First-principles data

According to r2SCAN+rVV10, Fd-3m PrMg2(110) on I-42d SiO2(100) has a shortest distance across of 1.98 Å. According to r2SCAN+rVV10, P63mc BeO(10-10) on P42/mnm RuO2(101) (remark: this method missed its lab check) has an electronic permittivity of the film along the normal of 2.95. At the a dielectric-dependent hybrid + SOC level, the β-AlInxGa1−xO3 (x = 0.5)/β-Al0.5In0.25Ga1.25O3 interface, (010) orientation, at the in-plane lattice constant of β-In0.25Ga1.75O3 (remark: this method failed a lab check: barrier for holes) shows a hole barrier from the first layer into the second of -0.133 eV. According to r2SCAN+rVV10, monolayer SnO on W(100) (remark: the sheet didn't stay whole) has a unrelaxed work of separation of 2.520 J/m², a spacing of 2.516 Å, a work function of the contact of 4.216 eV and a change of vacuum level on adding the sheet of -0.096 eV. At the r2SCAN+rVV10 level, Cm ScAl3N4(010) [wurtzite (11-20)] on P-3m1 SnSe2(0001) shows a work of separation of 0.48 J/m², a shortest distance across of 1.92 Å and an interface dipole of -0.91 eV. At the r2SCAN+rVV10 level, a film of iridium(111) on yttrium fluoride (001) (β-YF3 structure) shows a spacing of 2.23 Å. At the r2SCAN with hybrid band edges level, an a-Zn0.8Si0.2O0.87N0.22/gallium nitride stack (remark: a learned potential made the glass) shows a hole barrier of -0.146 eV. At the r2SCAN with HSE06 band edges level, a film of Cr3Ga on silicon(111) (remark: this method failed its lab check) shows an electron barrier of 0.35 eV and a hole barrier of 0.77 eV. At the HSE06 with r2SCAN's spin-orbit shift level, WS2 on In2Se3-tet shows a calculated lower sheet's gap of 1.504 eV and a calculated upper sheet's gap of 2.044 eV. At the a dielectric-dependent hybrid + SOC level, the yttrium scandate/Sr0.5Pb0.5Sn0.25Ti0.75O3 interface, (001) orientation, at the in-plane lattice constant of SrTiO3 (remark: this method failed a lab check: barrier for electrons) shows an electron barrier from the first layer into the second of -3.144 eV. At the HSE06 hybrid DFT level, Al replacing Ge or Si at the interface between Si0.5Ge0.5 and the Si(001) substrate (sheet concentration of 1.69×10¹⁴ atoms/cm²) (remark: the alloy is an ordered stand-in) shows an energy relative to the main interface site (in place of Si, in the interior of Si) of 0.35 eV, an energy relative to the main interface site (in place of Ge, in the second atomic layer of Si0.5Ge0.5) of 0.06 eV, an energy relative to the main interface site (in place of Si, in the second atomic layer of Si0.5Ge0.5) of 0.00 eV and an energy relative to the main interface site (in place of Si, in the interior of Si0.5Ge0.5) of -0.07 eV. According to r2SCAN+rVV10, P63/mmc Ti2AlC(0001) on Fm-3m RbCl(110) (remark: this method failed a lab check: work of separation) has a work of separation of 0.86 J/m². At the HSE06 + SOC level, the aluminum antimonide/In0.75Ga0.25As0.5625Sb0.4375 interface, (110) orientation, at the in-plane lattice constant of GaSb shows an electron barrier from the first layer into the second of -1.085 eV, a hole barrier from the first layer into the second of -0.152 eV, a calculated first layer's gap of 1.433 eV and a calculated second layer's gap of 0.197 eV. At the r2SCAN meta-GGA level, an a-Zr0.7Si0.3O2/SiGe stack (remark: a learned potential made the glass; this method failed its lab check) shows an insulator density of 4.330 g/cm³ and an insulator's optical permittivity of 3.728. At the r2SCAN meta-GGA level, a film of α-FeSi2 on O-terminated diamond(100) shows an interface energy of -3.65 J/m². At the r2SCAN meta-GGA level, a-Al2O3 with a crystalline MoZrN2 overlayer, with 7 interfacial O atoms per nm² (remark: a learned potential made the glass; this method failed its lab check) shows an effective work function of 5.321 eV. At the r2SCAN+rVV10 with HSE06 band edges level, cubic iron monosilicide (100) on an orthorhombic rhodium(III) sulfide (100) substrate shows a valence offset (film less substrate) of -0.17 eV and a conduction offset (film less substrate) of 0.14 eV. According to HSE06 with r2SCAN's spin-orbit shift, GaGeTe on GaS has a calculated lower sheet's gap of 3.297 eV and a calculated upper sheet's gap of 1.585 eV. According to r2SCAN meta-GGA, a film of TiPt3 on gallium nitride (10-10) has an interface energy of 1.32 J/m². According to r2SCAN+rVV10, a film of tetragonal silver aluminum selenide (101) on tetragonal InGaAs2(100) [zincblende (110)] has a work of separation of 0.54 J/m², a shortest distance across of 2.52 Å and an interface dipole of 0.29 eV. At the r2SCAN+rVV10 with HSE06 band edges level, zinc-blende boron nitride (110) on a trigonal praseodymium oxyselenide (0001) substrate (remark: 4f levels left out) shows a valence offset (film less substrate) of -0.98 eV and a conduction offset (film less substrate) of 1.81 eV. According to r2SCAN meta-GGA, C impurity on the N site at the interface between HfN(111) and GaN(0001) (sheet concentration of 0.71×10¹⁴ atoms/cm²) (remark: carriers limit the shift; an idealized interface; this method failed its lab check on Si and Ge) has a shift of the electron barrier (doped less clean) of 0.01 eV. At the r2SCAN with HSE06 band edges level, a-SiO2 with a Re3Pt overlayer (remark: a learned potential made the glass; doubtful) shows a hole barrier of 4.78 eV. At the r2SCAN+rVV10 with HSE06 band edges level, cubic zinc selenide (110) on a cubic copper(I) bromide (110) substrate (remark: not checked against measurements) shows a valence offset (film less substrate) of -0.38 eV and a conduction offset (film less substrate) of -0.23 eV. At the r2SCAN+rVV10 with HSE06 band edges level, NaCl-type potassium hydride (100) on a cubic zinc selenide (100) substrate shows a valence offset (film less substrate) of -1.16 eV and a conduction offset (film less substrate) of 1.00 eV. At the HSE06 hybrid DFT level, La substituting for Ni at the NiSi(001)/Si(001) interface (sheet concentration of 1.12×10¹⁴ atoms/cm²) (remark: another sort of site lies lower; the contact is strongly strained; an idealized interface; the same calculation in r2SCAN failed its lab check) shows a segregation energy (from the interior of NiSi) of -4.37 eV. At the r2SCAN meta-GGA level, a-HfO2 with a largely disordered Zr3Au overlayer, with 7 interfacial O atoms per nm² (remark: a learned potential made the glass) shows a work function of the parted electrode of 3.914 eV. According to r2SCAN+rVV10 with HSE06 band edges, I-42d CuBSe2(103) on I-42m Cu2ZnGeS4(103) has a valence offset (film less substrate) of 0.41 eV and a conduction offset (film less substrate) of 1.09 eV. According to r2SCAN+rVV10, a film of hexagonal tantalum disilicide (0001) on cubic calcium oxide (100) (remark: this method failed a lab check: work of separation) has a work of separation of 1.05 J/m². At the r2SCAN with HSE06 band edges level, Mg on CdSe(000-1) (remark: this method failed a lab check: a barrier's change between two contacts on one III–V crystal; this method failed a lab check: a barrier's change between two nitrides or other such compounds on Si or Ge) shows an electron barrier of -0.23 eV and a hole barrier of 1.65 eV. At the r2SCAN+rVV10 level, AgMg(110) on Hf-ended SrHfO3(010) (orthorhombic perovskite structure) (remark: this method failed a lab check: a work of adhesion's change between two substrates) shows a work of separation of 1.27 J/m², a work of adhesion (at most twice the metal's surface energy) of 1.27 J/m² and a contact angle of 81 degrees. At the r2SCAN+rVV10 with HSE06 band edges level, tetragonal platinum(II) sulfide (100) on a trigonal hafnium disulfide (0001) substrate shows a valence offset (film less substrate) of 1.14 eV and a conduction offset (film less substrate) of 0.86 eV.